Task: estimate the DFT (r2SCAN) result for an O atom (bonded to 2 Ga and 1 Zn; 3.10 Å from the defect) at interstitial H (charge -1; as a hydroxyl; nearest metals Ga at 2.5 Å, Ga at 2.7 Å, In at 2.8 Å, Ga at 3.2 Å and Zn at 3.2 Å) in amorphous InGaZnO4 (remark: such values missed their lab check; a learned potential made the glass; it may ionize in a larger cell; metals trap two of the electrons, and in HSE06 such forms are almost never as stable as charge +1; includes a lasting rearrangement of the glass).
Answer: ¹⁷O C_Q 4.67 MHz and EFG asymmetry parameter η 0.28